First-principles data

Formula  Space group  Theory  Effective mass of electrons [m_e]
Mo₃Te₄Se₂  P3m1, No. 156  r2SCAN+rVV10  0.68